Compound, Space group, Case, Functional, Remark, Top optical phonon [cm-1]
SnC2N2Se2, No. 2, on the lattice of SnC2N2S2, r2SCAN+rVV10, without LO-TO splitting, 2147